First-principles data

Compound, Symmetry, System, Theory, E_surf [J/m2], lab value
beta-ZrSi (110), -, 14.0 Å film, PBEsol, 2.64, -
alpha-Co (0001), P6₃/mmc, 4.0 Å film, PET-OMat-S (machine-learned potential), 2.09, "Co (β (HCP), P63/mmc): mean surface energy 2.1 J/m²"
Ni₂Cu (100), I4/mmm, 3.7 Å film, PBEsol, 2.40, -
CaCuP, P63/mmc, "(11-20) surface, 4.0 Å film", r2SCAN, 1.15, -